Simulation summary

We ran RPBE//r2SCAN+rVV10 on the reaction Sn* + SiBr4(g) → [1 Si in Sn's place]* + SnBr4(g) at a top Sn atom (originally bonded to 5 O) on bare rutile-phase SnO2(110) slab (in-plane supercell area: 1.29 nm2) (remark: not checked against measurements; sensitive to the slab's thickness) and found that its reaction energy of the conversion is -1.92 eV.

When the reaction Ti* + 2 GaCl3(g) → [2 Ga in Ti's place, with 2 Cl adsorbed]* + TiCl4(g) at a top Ti atom (originally bonded to 5 O) on bare rutile-phase TiO2(110) slab (in-plane supercell area: 1.15 nm2) is calculated with rev-vdW-DF2//r2SCAN+rVV10 (remark: not checked against measurements; sensitive to the slab's thickness; the new atom lies far from the old one's site), the reaction energy of the conversion is -0.91 eV.